DFT results

compound  space group  system  theory  average distance between the defect Si atom and 3 neighboring O atoms [Å]
ordered Hf0.5Zr0.5O2  Pc  substitutional tantalum impurity at the hafnium site adjacent to a substitutional silicon impurity at the hafnium site, polar o-phase, Hf/Zr on alternating (001) planes, q = -1, defect point group C1  HSE06 at r²SCAN's lattice  1.779